| formula | case | method | remark | log₁₀ rate constant (s⁻¹) at 200 °C | log₁₀ rate constant (s⁻¹) at 300 °C | log₁₀ rate constant (s⁻¹) at 400 °C |
|---|---|---|---|---|---|---|
| H diffusing outward at the Ni(100) surface in the ferromagnetic state | H areal density 1.8 × 10¹⁴ cm⁻², depth 2.15–4.3 Å → 0–2.15 Å, lowest-energy subsurface site in each range, w/o tunneling | r2SCAN+rVV10 + harmonic transition-state theory on rescaled rev-vdW-DF2 geometries and vibrations | the same calculation in rev-vdW-DF2 missed its lab check | 7.3 | 8.3 | 9.0 |
| inward hopping of P at the Sc termination of ScSi(010) | axes c < a < b, 1.7 P atoms/nm², from its most stable site on the surface to that 2.15 to 4.3 Å deep | rev-vdW-DF2 + harmonic transition-state theory | not checked against measurements; run without spin, though it may be magnetic; the saddle leads to a state with a displaced host atom | -28.1 | -21.0 | -16.1 |
| outward diffusion of F at the Rh(100) surface | 1.7 F atoms/nm², from its most stable site 2.15 to 4.3 Å deep to that on the surface | RPBE + harmonic transition-state theory on rescaled rev-vdW-DF2 geometries and vibrations | not checked against measurements; the saddle leads to a state with a displaced host atom | 13.0 | 13.1 | 13.1 |